{"compound": "Mo3Al", "space_group": "Pm-3n, No. 223", "system": "boron trapped by the aluminum vacancy, nearest neighbors of B: 12 Mo", "method": "r2SCAN", "remark": "not checked against measurements", "binding energy Eb between the vacancy and the B interstitial (zero-point vibrations omitted, positive if binding is favourable) [eV]": 4.42, "binding energy Eb between the vacancy and the B interstitial (zero-point vibrations included, positive if binding is favourable) [eV]": 4.50}
{"compound": "tungsten monocarbide", "space_group": "P-6m2, No. 187", "system": "boron trapped by the tungsten vacancy, nearest neighbors of B: 2 C", "method": "r2SCAN+rVV10 on rescaled r2SCAN geometries", "remark": "not checked against measurements", "binding energy Eb between the vacancy and the B interstitial (zero-point vibrations omitted, positive if binding is favourable) [eV]": 1.89, "zero-point-corrected vacancy binding energy E_bind of interstitial B (ZPE from r2SCAN, positive when binding is favorable) [eV]": 1.91}